DFT results

According to LDA, ZrHf3S5Te3 in P3m1 has a DOS within ~0.4 eV of E_F of 0.284 states/eV per atom. At the PET-OMat-S (machine-learned potential) level, MgCu2SiSSe3 in Cm shows a bulk modulus B of 64 GPa. At the PBEsol level, Cu3Au2 in I4/mmm shows a ΔE_f of 0.0 eV per atom. At the r2SCAN level, Rh2Nb in I4/mmm shows a bulk modulus B of 236 GPa. According to rev-vdW-DF2, C4H3OsO4P in Cc (on the lattice of C4H3FeO4P) (remark: doubtful) has an orientationally averaged effective hole mass (harmonic average) of 4.777 m0. According to r2SCAN, Fe2Y2O5 in P4_2/m (remark: doubtful) has a ΔE_f of -2.6 eV per atom. At the rVV10 level, Ne in P63/mmc (at 1.5 GPa) shows a bulk modulus B of 13 GPa. In the lab, Ne (solid, Fm-3m) at ambient pressure shows a bulk modulus of 1 GPa. At the r2SCAN+D3(BJ) level, beta-lead monoxide in Pbcm (at 2 GPa) (remark: doubtful) shows an orientationally averaged effective hole mass (harmonic average) of 1.950 m0.